| Crystal | Symmetry | System | Functional | Remark | Equilibrium activation energy for diffusion by the V vacancy mechanism, relative to its most stable site (V-rich limit) [eV] | Activation energy for V-vacancy-mediated diffusion at equilibrium under N-rich conditions, referenced to the most stable site [eV] |
|---|---|---|---|---|---|---|
| trigonal divanadium nitride | P-31m | Sn impurity, rich limits set by the pure elements or spontaneous vacancies, ignoring other compounds | PBEsol on r2SCAN geometries | the same calculation in r2SCAN missed its lab check; this route is in doubt | 5.29 | 3.61 |
| hexagonal vanadium(III) nitride | P-6m2 | Na impurity, rich limits set by the pure elements or spontaneous vacancies, ignoring other compounds | r2SCAN meta-GGA | this method missed its lab check; a structure wasn't relaxed in its final electronic state; this route is in doubt | 6.66 | 3.95 |